DFT results

Q: What does MACE-MPA-0 (machine-learned potential) give for HfTa3C2As2 (P3m1)?
A: The compression modulus is 224 GPa.

Q: What does PET-MAD-S 1.6 (machine-learned potential) give for Ba4 Po3 S1 (Pm-3m, #221)?
A: The compression modulus is 31 GPa.

Q: What does PET-MAD-S 1.6 (machine-learned potential) give for Cl6 Cs1 Ir1 Rb2 (I4/m, #87)?
A: The mean atomic volume is 32 Å³/atom.

Task: estimate the HSEsol result for C1 Hf2 (P-3m1, #164).
Answer: mean atomic volume 16 Å³/atom

Q: What does vdW-DF3-opt2 give for B1 Zr2 (R-3m, #166)?
A: The formation enthalpy is -0.5 eV/atom.

Q: What does r²SCAN give for Se2 Te1 Zn3 (Imm2, #44)?
A: The lattice parameter a is 4.120 Å, the length of lattice vector b is 12.34 Å, the lattice constant c is 5.801 Å, the mass density is 5.423 g/cm3 and the ⟨d_NN⟩ is 2.483 Å.

Q: What does PBEsol give for BaSrAgBi (F-43m) (+4.5% biaxial strain in the (111) plane) (remark: without LO-TO splitting)?
A: The highest phonon wavenumber at q = 0 (without LO–TO splitting) is 104 1/cm.

Q: What does r²SCAN give for Ba1 Cu2 Ge1 S4 (P3121, #152) (at a pressure of 3 GPa)?
A: The relative change in volume ΔV/V_0 is -4.178 %.

Task: estimate the PBEsol result for ZrRhSb (F-43m) (+1% biaxial strain in the (110) plane).
Answer: mean atomic volume 21 Å³/atom

Task: estimate the r²SCAN-L result for Cd1 Co2 N1 Ni1 (P4/mmm, #123) (in the unit cell of Co2NiZnN).
Answer: net magnetic moment μ 0.5 Bohr magnetons per atom

Task: estimate the optB88-vdW result for ordered PtSe1.5Te0.5 (P3m1, #156) (uniaxial strain ∥ [1-100]: +2%, transverse dimensions constant).
Answer: N(E) within ~0.2 eV of E_F 0.299 states/eV per atom, strain energy 4.168 meV/atom and stress along the uniaxial loading direction (positive for tension) 2.841 GPa

Task: estimate the r²SCAN result for Cl5 F1 Ti1 Zr1 (I4mm, #107) (remark: not the ground state).
Answer: net magnetic moment μ 0.2 Bohr magnetons per atom

Task: estimate the PBEsol+D3(BJ) result for Au2HgSiS2Se2 (C2) (remark: doubtful).
Answer: conduction-band effective mass 0.56 m_0

Task: estimate the HSEsol result for Al2 Ni1 Ti1 (P4/mmm, #123).
Answer: calculated bandgap 0.0 eV

Task: estimate the r²SCAN result for gallium sesquitelluride (Cc, #9).
Answer: compression modulus 26 GPa

Task: estimate the PBEsol+U result for O6 Pb2 Sn1 Ti1 (P4mm, #99).
Answer: directional harmonic mean hole mass ⟨1/m_h*⟩⁻¹ 0.689 m_0